When the elementary step CH3C(O)2CHC(CH3)O* + * → CH3C(O)2CHC(CH2)O* + H* on Mo(110) is calculated with rev-vdW-DF2 (remark: not checked against measurements), the energy change of the surface reaction, each species adsorbed on its own is -0.52 eV.

When the reaction Ru(hfac)* + H* → Ru* + Hhfac* on Ru(0001) (Hhfac: hexafluoroacetylacetone (enol), hfac: hexafluoroacetylacetonate) is calculated with optB88-vdW//rev-vdW-DF2 (remark: this method puts whole depositions too far uphill), the energy change of the surface reaction, each species adsorbed on its own is 0.31 eV.

We ran rev-vdW-DF2 on cleavage of nitrogen from surface-bound CH3C(CH2)(CH3)N, with CH3C(CH2)CH3 and N both staying adsorbed, on tetragonal MoSi2(112) terminated by silicon (remark: not checked against measurements; the surface itself rearranges) and found that its energy change of the surface reaction, each species adsorbed on its own is 0.18 eV.

When the reaction Si-H* + SiHCl3 → Si-SiHCl2* + HCl on Si(110), with one H on each top Si atom (1.25 nm² cell) is calculated with HSE06-D3(BJ)//r2SCAN+rVV10 (remark: not checked against measurements), the ΔE_rxn (separated reactants → adsorbed products) is 0.30 eV, the reaction energy to the fully separated products, referenced to the separated reactants is 0.55 eV, the ΔE_rxn (separated reactants → separated products, surface annealed) is 0.44 eV and the energy required to desorb the gaseous product is 0.25 eV.

When W(CH3)Br(ads) → WBr(ads) + CH3(ads) on W(110) is calculated with optB88-vdW//rev-vdW-DF2 (remark: this method puts whole depositions too far uphill), the energy change of the surface reaction, each species adsorbed on its own is 0.20 eV.

When the reaction O-Hf(NEtMe)3* + N2H4 → O-Hf(NEtMe)2(NHNH2)* + HNEtMe (co-reactant's ligand exchange; following O-H* + Hf(NEtMe)4 → O-Hf(NEtMe)3* + HNEtMe; the grafted Hf is bonded to one O and one OH of the surface) on α-cristobalite SiO2(101) surface with a single-silanol density of 4.9 nm⁻² (1.63 nm² cell) is calculated with ωB97M-V//r2SCAN+rVV10 (remark: not checked against measurements; other bonds change too), the reaction energy with both reactants and products at infinite separation is -1.32 eV and the energy of the adsorbed products relative to the separated reactants, before desorption is -1.27 eV.

We ran rev-vdW-DF2 on the elementary step CH3CH2CHCH2* + * → CH3CHCHCH2* + H* on Rh(211) (remark: not checked against measurements) and found that its energy change of the surface reaction, each species adsorbed on its own is -0.55 eV.

When the etch step (*N)2SiF2 + CH3F(g) → (*N)SiF3 + *N(CH3) (CH3F breaking the Si-N back bond; once the site has reacted with 1 HF) on amorphous Si3N4 surface bearing 4.3 fluorine atoms and 4.3 NH groups per square nanometer (at the Si that starts bonded to F at 1.58, F at 1.58, N at 1.72 and N at 1.74 Å, whose 1.72 Å bond breaks, 1.16 nm² cell) is calculated with HSE06-D3(BJ)//r2SCAN+rVV10 (remark: not checked against measurements; its edge-sharing tetrahedra may be unusually reactive; one patch of a glass that a learned potential made; one site of one small amorphous model; the surface is metastable, as it has a lower form), the relative energy of the product (separated reactants = 0) is -0.96 eV.

We ran rev-vdW-DF2 on r2SCAN+rVV10 geometries on the reaction Si-O + H2 → Si-H + H-O of one molecule with one Si-O bond in FSG (SiOF) with 7 at.% F (modeled as Si36F8O68) (at one 1.63 Å bond picked for a low product, with the attacked Si bonded to 4 O, and the leaving O to 2 Si at an angle of 123° to the bond) (remark: the same calculation in r2SCAN+rVV10 missed its lab check on reaction energies; the glass is a bond-switching model) and found that its reaction energy relative to the gas-phase molecule and the pristine glass (negative = exothermic) is 0.66 eV.

We ran optB88-vdW//rev-vdW-DF2 on CH2NCH* → CHNCH* + H* on Al/Ir-terminated IrAl(110) (remark: not checked against measurements) and found that its energy change of the surface reaction, each species adsorbed on its own is -0.27 eV.